Calculated properties

r²SCAN predicts that orthorhombic Sr$_{3}$In$_{8}$Ga$_{3}$ [#71] has an imaginary part of the interband dielectric function at 0.5 eV of 94, an imaginary part of the interband dielectric function at 0.75 eV of 68, an imaginary part of the interband dielectric function at 1 eV of 46, an imaginary part of the interband dielectric function at 1.25 eV of 37, an imaginary part of the interband dielectric function at 1.5 eV of 29 and an imaginary part of the interband dielectric function at 2 eV of 26.
r2SCAN+U predicts that NdNiO3 [Pnma] has a mass per unit volume of 7.48 g cm⁻³.
r²SCAN predicts that cubic Mn$_{22}$CoC$_{6}$ [#225] has an atomic volume of 10.6 A^3/atom.
r²SCAN predicts that tetragonal La$_{5}$Sn$_{2}$Bi [#140] has a fractional change in magnetic moment per fractional change in volume of 0.82 and a hydrostatic bulk modulus of 42.7 GPa.
r²SCAN gives tetragonal Zr$_{4}$NiIr [#97] a resistivity–mean free path product along the worst axis of 16.0 ×10⁻¹⁶ Ω m².
r²SCAN gives trigonal TlCu(SO$_{4}$)$_{2}$ [#147] a CBM effective mass of 7.30 mₑ.
r2SCAN+rVV10 predicts that monoclinic Ba$_{2}$As$_{3}$ [#14] has an effective mass of holes at 6° to the c-axis of 1.0 mₑ, an effective hole mass parallel to b of 1.7 mₑ and a hole mass 6° off the bc-plane normal of 2.2 mₑ.
r2SCAN+rVV10 predicts that Li(N2H4)2(BH4) [Pca21] has a density of states effective mass for electrons of 3.5 mₑ, a N$_{c}$ at 300 K of 1.7e+20 cm^-3, an energy separation to the next conduction band of 0.00 eV, a valence-band hole effective mass of 7.4 mₑ, a hole DOS mass m$_{dh}$ of 5.9 mₑ and an effective density of states at the valence band edge at 300 K of 3.6e+20 cm^-3.
r²SCAN gives triclinic Sm$_{2}$As$_{4}$O$_{9}$ [#2] (remark: 4f levels left out) an energy above hull (E$_{hull}$) of 2 meV atom⁻¹ and a mass per unit volume of 5.34 g cm⁻³.
r2SCAN+U predicts that Sr4CoTaO8 [Cmmm] has a stiffness matrix element C$_{11}$ of 261 GPa, a stiffness matrix element C$_{12}$ of 78.4 GPa, a stiffness matrix element C$_{13}$ of 93.1 GPa, a stiffness matrix element C$_{22}$ of 256 GPa, a stiffness matrix element C$_{23}$ of 74.9 GPa and a stiffness matrix element C$_{33}$ of 263 GPa.
r2SCAN+U+rVV10 predicts that trigonal Ti$_{3}$TeI$_{4}$Br$_{3}$ [#156] has a separation of the two highest valence bands in the VBM spin channel of 0.07 eV.
r²SCAN predicts that YRh12B6 [R-3m] has a g(E$_{F}$) of 0.73 per eV per atom.
r²SCAN gives tetragonal ordered LiMg$_{1.5}$Cd$_{0.5}$Au [#115] a n(Au 5d) per atom summed over filled states of 9.8, a barycentre of the filled part of the Au 5d band referenced to the Fermi energy of -5.00 eV, a n(Cd 4d) per atom summed over filled states of 10 and a barycentre of the filled part of the Cd 4d band referenced to the Fermi energy of -9.16 eV.
r²SCAN gives Nb5Mo4Al [P4/mmm] a reflectivity at 450 nm of 57 %, a reflectivity at 550 nm of 61 %, a reflectivity at 633 nm of 63 % and a reflectivity at 650 nm of 63 %.
r²SCAN predicts that orthorhombic Ti$_{5}$V [#38] has a stiffness matrix element C$_{11}$ of 151 GPa, a stiffness matrix element C$_{12}$ of 82.2 GPa, a stiffness matrix element C$_{13}$ of 85.1 GPa, a stiffness matrix element C$_{22}$ of 132 GPa, a stiffness matrix element C$_{23}$ of 95.9 GPa and a stiffness matrix element C$_{33}$ of 155 GPa.
r2SCAN+rVV10 gives triclinic ZrS$_{2}$Br$_{2}$ [#2] a S–S nearest-neighbor distance of 2.06 Å, a shortest Zr–S distance of 2.60 Å and a shortest Zr–Br distance of 2.71 Å.
r²SCAN predicts that tetragonal Pd$_{7}$GaAs$_{2}$ [#139] has a Pd 4d projected DOS at the Fermi level (states/eV per Pd atom) of 0.21, a Ga 4s projected DOS at the Fermi level (states/eV per Ga atom) of 0.093, a Ga 4p projected DOS at the Fermi level (states/eV per Ga atom) of 0.17, an As 4s projected DOS at the Fermi level (states/eV per As atom) of 0.044 and an As 4p projected DOS at the Fermi level (states/eV per As atom) of 0.40.
r²SCAN predicts that TlTiSbO6 [P312] has a n(Sb 5s) per atom summed over filled states of 0.7, an occupied Sb 5s band centre relative to the VBM of -7.34 eV, a n(Sb 5p) per atom summed over filled states of 1.0, an occupied Sb 5p band centre relative to the VBM of -4.19 eV, a n(O 2p) per atom summed over filled states of 5.0 and an occupied O 2p band centre relative to the VBM of -2.08 eV.
r²SCAN gives orthorhombic Y$_{4}$O$_{4}$S$_{3}$ [#38] a hydrostatic pressure coefficient of the energy gap of 10.1 meV/GPa, a calculated dE_g/d ln V of -1.02 eV, a calculated derivative of the smallest direct gap with respect to ln V of -1.02 eV and a hydrostatic bulk modulus of 101 GPa.
r²SCAN gives Sc4Rh5In [P4/mmm] an indium electric field gradient (V$_{zz}$) of -4.49 ×10²¹ V/m², a η$_{Q}$(In) of 0.00, a modulus of the indium nuclear quadrupole coupling e²Qq/h of 83.9 MHz and a position of the highest-frequency peak in the indium NQR spectrum of 14.0 MHz.
r²SCAN predicts that monoclinic Ca$_{2}$CrN$_{2}$ [#12] has a maximum sphere-projected spin moment of 0.85 Bohr magnetons.
r2SCAN + spin-orbit coupling gives CsPBr3 [P-1] a r²SCAN bandgap including SOC of 1.90 eV.
r²SCAN predicts that monoclinic Ti$_{2}$RhIrAs$_{2}$ [#6] has an atomic volume of 16.9 A^3/atom.
r²SCAN predicts that orthorhombic NbMn$_{2}$Rh$_{3}$ [#65] has an avg. Bader vol. (Nb) of 12.5 Å3, an avg. Bader vol. (Mn) of 11.0 Å3 and an avg. Bader vol. (Rh) of 18.1 Å3.